DFT results

ordered Si<sub>0.5</sub>Ge<sub>0.5</sub> [Ama2, #40] / GFN1-xTB (tight binding) / lowest Γ-point phonon frequency excluding acoustic modes (imaginary reported as negative) 59.10 cm-1
BaAl<sub>2</sub>ZrO<sub>6</sub> [P4/mmm, #123] / MACE-MPA-0+D3(BJ) (machine-learned potential) / lowest Γ-point phonon frequency excluding acoustic modes (imaginary reported as negative) -213.5 cm-1
ordered AlP<sub>0.5</sub>As<sub>0.5</sub> [P3m1, #156] / GFN1-xTB (tight binding) / lowest Γ-point phonon frequency excluding acoustic modes (imaginary reported as negative) 67.32 cm-1
ordered In<sub>0.5</sub>Al<sub>0.5</sub>Sb [P3m1, #156] / PET-MAD-S 1.6 (machine-learned potential) / lowest Γ-point phonon frequency excluding acoustic modes (imaginary reported as negative) 40.87 cm-1